reaction MoO2I2(g) + 3/2 Si2H6(g) → Mo(s) + SiI2(g) + 2 SiO(g) + 9/2 H2(g) | rev-vdW-DF2 (remark: this method missed its lab check, putting depositions too far uphill) | reaction energy without zero-point or thermal corrections 2.94 eV | ΔG_rxn (200 °C, each gas at 1 bar) -0.26 eV | ΔG_rxn (300 °C, each gas at 1 bar) -0.87 eV | ΔG_rxn (400 °C, each gas at 1 bar) -1.48 eV